First-principles data

With r²SCAN, we obtain for BaYCuO3 (space group No. 62) a volume of 17.5 Å³/atom.

Calculations on Lu2Zn2O5 (space group No. 194) with r²SCAN yield a density of 7.69 g/cm³, an energy above competing phases of 166 meV/atom and a cohesive energy of 5.57 eV/atom.